Simulation summary

Cs4NbInP4 (space group I222) (temperature: 900, bands: hse06, carriers: holes, doping: 19) was studied in strained cells' levels (r2SCAN, without spin-orbit coupling), where its valence-band deformation potential equals 1.1 eV.
the indium titanium oxide In2Ti2O7 (space group Fd-3m, cubic) was studied in HSE06, of the electrons alone, at long wavelengths, where its birefringence magnitude equals 0.000 and its optical index n equals 2.318.
Within r2SCAN+rVV10, Ge2As3P (space group Cm, monoclinic) (temperature: 300) is found to have a c-axis lattice thermal conductivity at room temperature from the Boltzmann transport equation with r2SCAN of 3.67 W/m-K.
Within r2SCAN, TlGaSi7Te12 (space group P1, triclinic) (temperature: 300) is found to have a maximum directional lattice thermal conductivity at room temperature from the Boltzmann transport equation with r2SCAN of 0.40 W/m-K, a directionally averaged lattice thermal conductivity κ_l at room temperature for a monoisotopic composition (Peierls–Boltzmann equation, r2SCAN) of 0.35 W/m-K, a Γ_4ph/Γ_total of heat-carrying phonons at room temperature (r2SCAN, BTE) of 24.7 %, a thermal-conductivity-weighted median phonon mean free path at room temperature from r2SCAN BTE calculations of 23.0 nm, a phononic thermal conductivity κ_ph parallel to the crystallographic a axis at room temperature from the BTE at the r2SCAN level of 0.34 W/m-K and a lattice contribution to the thermal conductivity along b at room temperature (Boltzmann transport, r2SCAN meta-GGA) of 0.35 W/m-K.